First-principles data

According to HSE12, In4Sn (C2/m) has a density of states within about 0.4 eV of the Fermi level of 0.403 states/eV per atom.

At the DFT-r2SCAN level, TiSe (#123) shows a density of states within about 0.4 eV of the Fermi level of 0.531 states/eV per atom, a shear modulus (Hill average) of 101.6 GPa, a Young's modulus (Hill average) of 239.2 GPa, a highest zone-centre vibration of the computed cell of 208.8 cm⁻¹, a Poisson's ratio (Hill average) of 0.177 and a longitudinal speed of sound in a polycrystal of 6.353 km/s.

According to DFT-r2SCAN, La$_4$NiPt$_3$Si$_4$ (#5) (P = 1.5 GPa) has a density of states within about 0.4 eV of the Fermi level of 0.632 states/eV per atom.

According to HSEsol, Zr$_3$Mo (#74) has a density of states within about 0.4 eV of the Fermi level of 0.766 states/eV per atom.

At the DFT (LDA) level, Y$_6$Zn$_2$Al$_3$In (#107) shows a density of states within about 0.4 eV of the Fermi level of 0.608 states/eV per atom.

At the HSE06+D3(BJ) level, Re3S3Se2Te (Cm) shows a density of states within about 0.4 eV of the Fermi level of 0.201 states/eV per atom.

According to HSE03+SOC, Zr2PS2 (C2/m) has a density of states within about 0.4 eV of the Fermi level of 0.292 states/eV per atom.

According to DFT-PBEsol, ZrVO$_4$ (#7) has a density of states within about 0.4 eV of the Fermi level of 0.345 states/eV per atom, a spin polarisation near the Fermi level of 93.81 % and a largest spin moment on one atom of 0.812 μB.

According to DFT-HSE06, hcp Pd (P63/mmc) has a density of states within about 0.4 eV of the Fermi level of 1.377 states/eV per atom.

At the sX-LDA level, PbTe$_2$ (#140) shows a density of states within about 0.4 eV of the Fermi level of 0.101 states/eV per atom.

At the DFT-r2SCAN level, Cr$_3$WSb$_8$ (#89) ((110) in-plane biaxial strain of -1.2%) shows a density of states within about 0.4 eV of the Fermi level of 0.507 states/eV per atom, a spin polarisation near the Fermi level of 23.89 %, a largest spin moment on one atom of 3.818 μB, an energy relative to the unstrained cell of 2.868 meV/atom and a mean in-plane stress, positive in tension of -1.848 GPa.

At the DFT-PBEsol level, Rh$_5$Pt (#123) shows a density of states within about 0.4 eV of the Fermi level of 1.415 states/eV per atom.

According to SOGGA, BaRhCoAs$_2$ (#22) has a density of states within about 0.4 eV of the Fermi level of 0.734 states/eV per atom.

According to DFT-PBEsol, NiPt$_5$Cu$_4$Ga$_2$ (#12) (P = 12 GPa) has a density of states within about 0.4 eV of the Fermi level of 0.417 states/eV per atom.

At the DFT-r2SCAN level, Mn$_3$NiAs (#115) (lattice parameters set to Mn$_3$PtAs values) shows a density of states within about 0.4 eV of the Fermi level of 0.487 states/eV per atom, a highest zone-centre vibration of the computed cell of 272.6 cm⁻¹ and a largest spin moment on one atom of 4.123 μB.

According to optB86b-vdW, Zn$_3$Ga (#2) has a density of states within about 0.4 eV of the Fermi level of 0.269 states/eV per atom.

At the DFT-PBEsol level, CoRuPd$_2$Si$_2$ (#115) shows a density of states within about 0.4 eV of the Fermi level of 0.811 states/eV per atom, a spin polarisation near the Fermi level of -39.07 %, a highest zone-centre vibration of the computed cell of 422.4 cm⁻¹ and a largest spin moment on one atom of 1.095 μB.

At the r²SCAN+SOC level, W$_4$Nb$_2$C$_3$Si$_3$ (#156) shows a density of states within about 0.4 eV of the Fermi level of 0.426 states/eV per atom.

According to r²SCAN+SOC, TaNb$_2$Mo$_2$Rh (#107) (P = 12 GPa) has a density of states within about 0.4 eV of the Fermi level of 0.617 states/eV per atom.

At the r²SCAN+D3(BJ)-ATM+SOC level, TaW$_2$Mo (#71) shows a density of states within about 0.4 eV of the Fermi level of 0.397 states/eV per atom.

According to DFT-PBEsol, Y$_3$PtAg$_2$ (#123) has a density of states within about 0.4 eV of the Fermi level of 0.727 states/eV per atom and a highest zone-centre vibration of the computed cell of 176.7 cm⁻¹.

According to HSEsol, Ta$_2$NbMo$_3$ (#123) has a density of states within about 0.4 eV of the Fermi level of 0.587 states/eV per atom.

At the DFT-PBEsol level, Sn$_3$Pb$_3$C$_4$Ge$_2$ (#8) shows a density of states within about 0.4 eV of the Fermi level of 0.173 states/eV per atom, a shear modulus (Hill average) of 40.63 GPa, a Young's modulus (Hill average) of 104.0 GPa, a highest zone-centre vibration of the computed cell of 552.4 cm⁻¹, an energy of mixing from Pb3C2Ge and Sn3C2Ge in the Imm2 structure of 3.853 meV/atom and a Poisson's ratio (Hill average) of 0.280.

According to HSE06+D3(BJ), V$_2$S (#129) has a density of states within about 0.4 eV of the Fermi level of 0.379 states/eV per atom.

At the DFT-PBEsol level, V4NiPd (P2/m) shows a density of states within about 0.4 eV of the Fermi level of 1.047 states/eV per atom, a highest zone-centre vibration of the computed cell of 312.1 cm⁻¹ and an energy of mixing from V2Pd and V2Ni in the Fmmm structure of 1.385 meV/atom.

According to rev-vdW-DF2, Zr$_2$Fe$_2$Al (#12) has a density of states within about 0.4 eV of the Fermi level of 0.906 states/eV per atom.

According to DFT-r2SCAN, La$_3$Y$_3$Zn$_3$AlGa$_2$ (#44) has a density of states within about 0.4 eV of the Fermi level of 0.686 states/eV per atom.

At the optB88-vdW level, MnCo (#51) shows a density of states within about 0.4 eV of the Fermi level of 1.113 states/eV per atom and a largest spin moment on one atom of 0.856 μB.

According to r²SCAN+rVV10+SOC, Pt$_3$Te$_4$Se$_2$ (#146) has a density of states within about 0.4 eV of the Fermi level of 0.342 states/eV per atom.

At the DFT-PBEsol level, Ag$_3$Sn (#221) shows a density of states within about 0.4 eV of the Fermi level of 0.325 states/eV per atom and a highest zone-centre vibration of the computed cell of 158.4 cm⁻¹.

At the PBEsol+SOC level, CuMoO4-III (P-1) (-4.5% biaxial strain in the (010) plane) (remark: not the ground state) shows a density of states within about 0.4 eV of the Fermi level of 0.378 states/eV per atom, a largest spin moment on one atom of 0.219 μB and a largest orbital moment on one atom, in size of 0.022 μB.

At the DFT-HSE06 level, FrRbSe$_2$S$_2$ (#12) shows a density of states within about 0.4 eV of the Fermi level of 0.285 states/eV per atom.